Computed values

Formula; Symmetry; System; Theory; Remark; Calculated direct band gap [eV]
monoclinic Cu₂CdGeSSe₃; Cm, #8; pressure: 2 GPa; r2SCAN0; -; 2.136
monoclinic TeSe₂; C2/m, #12; uniaxially strained by +2% along [001], zero transverse strain; rVV10; doubtful: the gap is so narrow that the bands may be crossed or inverted; 0.210
monoclinic PbSiO₄; P2/c, #13; -; r2SCAN meta-GGA; doubtful: two programs disagree under PBEsol; 1.303
orthorhombic BaCd₂S₃; Immm, #71; -; GGA-PBEsol; -; 0.880